Calculated properties

Within rVV10, Ga2Te3 (C2/m) is found to have a maximum zone-centre vibrational frequency of the computational cell of 225.0 cm-1.

GaMnSi (P4/nmm) was studied in r²SCAN, where its maximum zone-centre vibrational frequency of the computational cell equals 471.0 cm-1.

Within SevenNet-0+D3(BJ) (machine-learned potential), AlOCl (Pmmn) is found to have a maximum zone-centre vibrational frequency of the computational cell of 765.4 cm-1.

ZnHgCd₂TeSe₂S (Pm) was studied in HSE06, where its maximum zone-centre vibrational frequency of the computational cell equals 260.4 cm-1 and its ΔH_mix relative to Cd₂HgZnSe₃S (Pmm2) and Cd₂HgZnTe₃S (Pmm2) equals 8.657 meV per atom.

Within r2SCAN+rVV10, PbIn₄Ge₃Te₄ (Cm) is found to have a maximum zone-centre vibrational frequency of the computational cell of 250.5 cm-1 and a ΔH_mix relative to InGeTe (R3̄m) and InPbTe (R3̄m) of -2.661 meV per atom.

A15 Fe (Pm3̄n) was studied in MEAM (force field), where its maximum zone-centre vibrational frequency of the computational cell equals 377.7 cm-1.

Al₂AsP (P4̄m2) was studied in LDA, where its maximum zone-centre vibrational frequency of the computational cell equals 421.3 cm-1.

GaInLa₂O₆ (R3̄) was studied in LDA, where its maximum zone-centre vibrational frequency of the computational cell equals 684.6 cm-1.